Simulation summary

formula & symmetry & functional & λ at the reflectance dip [nm] & reflectivity at the dip [%] \\
\hline
Y6SbTe2Se3 & C2/m & r²SCAN+rVV10 & 490 & 22 \\
SrCoC & P2_1/c, no. 14 & r2SCAN & 720 & 41 \\
BaPdSi & P2_13, no. 198 & r2SCAN & 740 & 41 \\
MnCo2CuN & P4/mmm, no. 123 & r2SCAN & 500 & 44 \\
Sr3Pd2O5 & Immm & r2SCAN & 410 & 17 \\
Cu15AuAl4 & P4/mmm & r2SCAN & 460 & 48 \\
thorium diantimonide & P4/nmm, no. 129 & r²SCAN+rVV10 & 670 & 41 \\
LaCuSb & P-6m2 & r2SCAN & 520 & 36 \\